Computed values

r2SCAN+rVV10 run on Ba2BiO (Fd-3m) finished: mean atomic volume = 30.7 Å³ per atom
r2SCAN+rVV10 run on ZnInNS (R3m) finished: mean atomic volume = 17.2 Å³ per atom
r2SCAN run on Fe7Ni8Ga(101) surface (I4/mmm) finished: E_surf = 2.34 J/m^2
r2SCAN, Reuss's bound at 300 K run on Sc2IrO6 (P42/mnm) finished: r2SCAN-calculated K_Reuss at room temperature = 187.8 GPa
r2SCAN run on Ba5B4O10F2 (C2/c) finished: optical dielectric constant calculated with r2SCAN = 2.93
DD-RSH-CAM with spin-orbit coupling run on CuAl2Si2As5 (P1) finished: computed Eg = 1.40 eV
r2SCAN+rVV10 run on SnAs (Pnnm) finished: incompressibility = 35 GPa
r2SCAN run on Al2Zr5N8 (P-3m1) finished: E_form = -1.70 eV/atom
r2SCAN run on TaFe2Ru9Ga2Al4 (C2/m) finished: computed Eg = 0.00 eV
optB86b-vdW run on TiBr2 (P63/mmc) finished: theoretical density = 5.09 g/cm3, energy above the convex hull of competing phases = 19 meV per atom [experimental value: TiBr2 (CdI2 type, P-3m1): density = 4.66 g/cm³ (X-ray diffraction)]
PBEsol run on CaAl2SiS6 (Cmce) finished: shear modulus = 21 GPa, elastic modulus (E) = 53 GPa
r2SCAN+rVV10 run on CsTl3Sn4S6 (P-1) finished: theoretical density = 5.77 g/cm3, energy above the convex hull of competing phases = 10 meV per atom, cohesive energy per atom = 3.47 eV/atom
r2SCAN+D4 run on TaSiTe (P4/nmm) finished: magnetization M = 0.00 μB/atom
r2SCAN run on Cs3VSe4 (Pnma), temperature: 300 finished: lattice thermal conductivity κL in the c direction at room temperature from the phonon BTE with the r2SCAN functional = 0.19 W/m-K
r2SCAN+U run on Li2MgTiO4 (C2/m) finished: E_form = -2.89 eV/atom
r2SCAN run on CdGaSbS (Pmn21) finished: theoretical density = 5.16 g/cm3, energy above the convex hull of competing phases = 25 meV per atom, cohesive energy per atom = 2.85 eV/atom
r2SCAN+DMFT at 600 K with no U on the anions run on CaNiN (P42/mmc), double counting: following, bands: r2scan, kelvin: 600, wavelength: 5000 finished: paramagnetic gap from the DMFT optics calculation = 0.0 eV, reflectance at a wavelength of 5000 nm from dynamical mean-field theory = 77 %, absorption coefficient at a wavelength of 5000 nm from dynamical mean-field theory = 36.1 per μm, conductivity spectral weight from 0 to 0.5 eV in DMFT, normalised to its band-theory value = 85 %, α_sol (flat surface, DMFT) = 59 %, light transmittance τv (metal film, thickness 10 nm, DMFT) = 69 %
r2SCAN run on PdAu3H (P3m1) finished: magnetization M = 0.00 μB/atom
r2SCAN+rVV10 run on TmCuZnS3 (R3m), temperature: 300 finished: lattice thermal conductivity κL in the c direction at room temperature from the phonon BTE with the r2SCAN functional = 5.65 W/m-K
r2SCAN run on LiPd2Cu2 (R-3m) finished: theoretical density = 9.00 g/cm3, DOS at the Fermi level = 0.25 per eV per atom
r2SCAN run on Co13Al11 (P4/mmm) finished: highest magnetic moment on any atom = 2.24 Bohr magnetons, spontaneous magnetization = 0.24 T, abs(P(EF)) = 4 %, energy gain of the FM state over the most stable alternative spin configuration = 8 meV per magnetic atom
r2SCAN run on Sr2Bi2ZnTi3O12(111) surface (Cm) finished: E_surf = 1.07 J/m^2
r2SCAN run on TlAlTe2 (I4/mcm) finished: theoretical density = 6.31 g/cm3, energy above the convex hull of competing phases = -79 meV per atom, cohesive energy per atom = 3.12 eV/atom
r2SCAN's bands fitted to HSE06's (with spin-orbit coupling) run on CaMg4SnBi2 (R-3m), temperature: 900, bands: hse06, carriers: electrons, doping: 19 finished: band gap used in the calculation (HSE06 with spin-orbit coupling) = 0.36 eV
Boltzmann equation in the hybrid HSE06 run on Be3Se2S (Cmc21), temperature: 300 finished: orientationally averaged κph at room temperature from the BTE with HSE06 force constants = 48.46 W/m-K, lattice contribution to the thermal conductivity at room temperature, minimized over direction (Boltzmann equation, HSE06 hybrid functional) = 46.34 W/m-K, max-to-min anisotropy ratio of the phonon thermal conductivity at room temperature from HSE06 BTE calculations = 1.09, average phonon linewidth as a percentage of frequency at room temperature from a BTE calculation at the HSE06 level = 0.26 %, fractional contribution of the wave-like channel to κph at room temperature (BTE, HSE06 force constants) = 0.17 %
r2SCAN+rVV10 run on RbK2AgAl4O8(102) surface (P212121) finished: E_surf = 1.28 J/m^2
AMSET without the carriers' screening of phonons (r2SCAN's bands fitted to HSE06's, with spin-orbit coupling) run on SrPt2As2 (Pbcn), temperature: 600, bands: hse06, carriers: electrons, doping: 19 finished: AMSET thermopower at n = 10¹⁹ cm⁻³ and T = 600 K = -366 uV/K, maximum n-type power factor at 600 K (AMSET) = 24.4 μW/(cm K²), (S²σ)_max along the best-performing axis (n-type, T = 600 K, AMSET) = 29.9 μW/(cm K²), thermoelectric power factor (PF) anisotropy ratio, best/worst axis, with electron doping optimised for the best axis (AMSET, T = 600 K) = 2.0, ZT at optimal n-type doping (T = 600 K, assumed κL) = 0.90
r2SCAN run on LuBiS3 (Pnma), (201) surface finished: VBM depth below vacuum = 5.86 eV
r2SCAN run on Mg2Rh2B (Immm) finished: intrinsic resistivity at 300 K = 6.7 uOhm cm
r2SCAN+rVV10 run on InSb3S6 (P21/m) finished: incompressibility = 22 GPa
Boltzmann equation in r2SCAN+rVV10, with Sc's mass set to 209 run on ScSiSe3 (R-3), temperature: 300, mass of: Sc, mass: 209.0 finished: orientation-averaged phonon thermal conductivity at room temperature from the Boltzmann transport equation using r²SCAN and a modified mass for one element = 5.75 W/m-K, lattice thermal conductivity along the most conductive direction at room temperature (BTE, r2SCAN, atomic mass of one element changed) = 7.85 W/m-K, r2SCAN BTE phonon thermal conductivity κph in the direction of poorest heat conduction at room temperature, with one element assigned a different mass = 1.55 W/m-K, κ_lat anisotropy ratio (max/min) at room temperature from the r2SCAN phonon BTE with mass substitution on a single element = 5.08, isotopically pure average lattice thermal conductivity at room temperature (r2SCAN, BTE, one element's mass changed) = 5.82 W/m-K, r²SCAN BTE mode-averaged phonon linewidth normalized by frequency at room temperature with mass substitution on one element = 0.91 %
r2SCAN run on TaRe2B (Pnma) finished: magnetization M = 0.00 μB/atom